First-principles data

| compound | space group | system | theory | remark | result |
|---|---|---|---|---|---|
| K2BeO2 | P21/c | - | PBEsol | - | computed width of the largest electronic gap close to EF 3.085 eV; computed gap between the highest occupied and lowest unoccupied levels 3.085 eV |
| Ca3Ag2Zn intermetallic | P4/mmm, no. 123 | Sc substituting for Ca (Sc_Ca) (next to 4 Ag and 4 Zn), 1 in 12 | HSE06 | - | electronic DOS in a window of about ±0.4 eV centered on the Fermi energy 0.564 states/eV per atom |
| (11-20)-oriented Ta2BP surface | P63/mmc, no. 194 | 5.0 Å film | vdW-DF2 | - | electronic DOS in a window of about ±0.2 eV centered on the Fermi energy 0.469 states/eV per atom |
| UCoGa5 intermetallic | P4/mmm, no. 123 | Ni substituting for Co (Ni_Co), 1 in 4 | PBEsol | - | electronic DOS in a window of about ±0.4 eV centered on the Fermi energy 0.983 states/eV per atom |
| chalcopyrite ZnGeAs2 | - | Ag substituting for Ge (Ag_Ge), 1 in 8 | SevenNet-l3i5 (machine-learned potential) | - | substitution energy 1.68 eV |
| ordered SrAl0.5In0.5 | Cm, no. 8 | - | r2SCAN | - | ρ_calc 3.350 g cm⁻³; mean nearest-neighbour (NN) spacing 3.079 angstrom; mean Al–neighbor distance (3 nearest neighbors) 2.683 angstrom; mean In–neighbor distance (3 nearest neighbors) 2.683 angstrom |
| In4NAs3 | Amm2, no. 38 | neutral vacant In site (Vac_In) (next to 2 N), 32-atom cell | SOGGA | - | electronic DOS in a window of about ±0.4 eV centered on the Fermi energy 0.360 states/eV per atom |
| Cu3VS4 (copper vanadium sulfide) | I-42m, no. 121 | Ti substituting for vanadium (Ti_V), 1 in 4 | r2SCAN | - | lattice constant a 5.244 angstrom; c 10.39 angstrom; doped-site bond distance d_avg, averaged over the 4 nearest neighbours 2.283 angstrom; volume change per atom 0.828 % |
| YPdZn4 intermetallic | F-43m, no. 216 | Zr substituting for Y (Zr_Y), 1 in 4 | OFR2 | - | electronic DOS in a window of about ±0.4 eV centered on the Fermi energy 0.526 states/eV per atom |
| Ba4BiTeO | Cmcm, no. 63 | neutral vacant Te site (Vac_Te), 28-atom cell | SOGGA11 | - | electronic DOS in a window of about ±0.4 eV centered on the Fermi energy 0.727 states/eV per atom |
| Cs2CrF6 (cesium chromium fluoride) | Fm-3m, no. 225 | (110) face, 6.3 Å film | PBEsol | - | maximum atom-resolved spin moment 1.676 μB |
| ordered Mg0.8Zn0.2Y | P4/mmm, no. 123 | - | PBEsol | - | electronic DOS in a window of about ±0.2 eV centered on the Fermi energy 1.218 states/eV per atom |
| SrSb2 (strontium antimonide) | P21/m, no. 11 | (110) face, 6.4 Å film | r2SCAN | - | surface energy σ 0.48 J m⁻² |
| FeRuAg2O8 | I-4 | - | r2SCAN | doubtful: the cell and its end members may not have kept one structure | energy of mixing ΔE_mix (reference states: RuAgO4 and FeAgO4, both in space group I41/a) -37.97 meV per atom |
| CaCuAs (calcium copper arsenide) | P31m, no. 157 | Co substituting for Cu (Co_Cu), 1 in 9 | mBEEF | doubtful: it includes the strain energy of another functional's geometry | substitution energy 0.15 eV |
| Pt4Cu3Al3 | P3m1 | neutral Pt vacancy (next to 5 Al, 3 Cu and 3 Pt), 30-atom cell, from the pure elements | HSE06 | doubtful: it includes the strain energy of another functional's geometry | formation energy E_f 2.32 eV |
| In5PAs2Sb2 | Imm2, no. 44 | - | mBEEF | - | computed gap between the highest occupied and lowest unoccupied levels 0.000 eV |
| Mg3ZrCu4 | R-3m | (10-10) surface, 3.8 Å film | r2SCAN | - | surface energy σ 1.45 J m⁻² |
| NaFeO6I | P312, no. 149 | - | r2SCAN | - | net spin moment 0.22 μ_B/atom |
| NbW intermetallic | - | slab model of the (010) surface, about 11 Å thick ({100} on the underlying cubic axes), with Mo for the outermost W | HSE06 | - | computed bandgap 0.00 eV |
| Zr3CrAl2C2 (zirconium chromium aluminum carbide) | P3m1, no. 156 | Mn substituting for Cr (Mn_Cr), 1 in 4 | r2SCAN | - | substitution energy -0.14 eV |
| Sc2InS (scandium indium sulfide) | R3m, no. 160 | - | r2SCAN+SOC | - | electronic DOS in a window of about ±0.2 eV centered on the Fermi energy 0.508 states/eV per atom; avg. Fermi velocity vF 3.716 10⁵ m/s |
| Pd2AgSn intermetallic | Fm-3m, no. 225 | (110) face, 4.5 Å film | PBEsol | - | electronic DOS in a window of about ±0.2 eV centered on the Fermi energy 0.446 states/eV per atom |
| Cu2ZnGeTe4 | I-42m, no. 121 | Zr substituting for Zn (Zr_Zn), 1 in 4 | WC | doubtful | net spin magnetic moment per cell 0.446 μB; maximum atom-resolved spin moment 0.225 μB |
| LiBa2CuP2 (lithium barium copper phosphide) | P-6m2, no. 187 | Zn substituting for Li (Zn_Li), 1 in 4 | HSE06 | doubtful: it includes the strain energy of another functional's geometry | substitution energy 0.83 eV |
| Mg4AgIn5 intermetallic | P4/mmm, no. 123 | (110) face, 4.5 Å film | r2SCAN+SOC | doubtful | electronic DOS in a window of about ±0.2 eV centered on the Fermi energy 0.433 states/eV per atom |
| rutile-type IrO2 | - | Co substituting for Ir (Co_Ir), 25% Co | r2SCAN | - | lattice constant a 4.442 angstrom; c 3.079 angstrom; doped-site bond distance d_avg, averaged over the 6 nearest neighbours 1.913 angstrom; volume change per atom -4.586 % |
| Sc2NbB6 | P6/mmm | C substituting for B, 8.33% C | r2SCAN | - | lattice constant a 5.334 angstrom; c 3.469 angstrom; doped-site bond distance d_avg, averaged over the 3 nearest neighbours 1.725 angstrom; volume change per atom -1.530 % |
| CaMnF5 (calcium manganese fluoride) | C2/c, no. 15 | Bi substituting for Ca (Bi_Ca), 1 in 4 | PBEsol+U | not the ground state | net spin magnetic moment per cell 17 μB; maximum atom-resolved spin moment 4.144 μB |
| Mg3Pd2In intermetallic | P4/mmm, no. 123 | (110) face, 6.6 Å film | r2SCAN | - | surface energy σ 1.01 J m⁻² |
| LiSnBr3 (lithium tin bromide) | P-1, no. 2 | S substituting for Br (S_Br) (next to 1 Li), 1 in 18 | r2SCAN | - | net spin magnetic moment per cell 1 μB; maximum atom-resolved spin moment 0.231 μB |
| ThIrBi intermetallic | - | slab model of the (110) surface, about 7 Å thick | PBEsol | - | vacuum work function 3.64 eV |